Simulation summary

[HSE03] In2Pd6B (space group Fm-3m): calculated band gap = 0.00 eV
[HSE06] Mo7Co6 (space group R-3m), +3% uniaxial strain along [1-100]: calculated band gap = 0.00 eV
[PBE0] ordered In0.75Al0.25Sb0.5As0.5 (space group P3m1): calculated band gap = 0.76 eV
[r2SCAN+D3(BJ)] 87R-SiC, +2.4% biaxial strain in the (11-20) plane: calculated band gap = 2.09 eV; vs expt.: unstrained SiC (4H, P63mc): band gap 3.28 eV
[DD-PBE0+SOC] HfSn3O8 (space group P422): calculated band gap = 3.55 eV
[HSEsol] Ba3Cu6SiGe2 (space group C2/m), C2/m order with 67% unlike pairs: calculated band gap = 0.00 eV
[rev-vdW-DF2] GeO (space group I4/m): calculated band gap = 1.66 eV
[GW (G0W0 from r2SCAN)] ZnTiO3 (space group R-3): calculated band gap = 4.23 eV; vs expt.: ZnTiO3 (r-ZnTiO3, R-3): optical gap 3.28 eV (assigned to this phase in a multiphase sol-gel powder, DR UV-vis)
[PBEsol] Ru2Rh3Ag3 (space group Pmm2): calculated band gap = 0.00 eV
[B3PW91] CaInAlSe4 (space group I-4), +1% biaxial strain in the (100) plane: calculated band gap = 3.57 eV
[HSE06+D3(BJ)] YCuP2Se6 (space group P-31c): calculated band gap = 1.82 eV
[mBEEF] Ag2CaGeS2Se2 (space group Fmm2): calculated band gap = 1.63 eV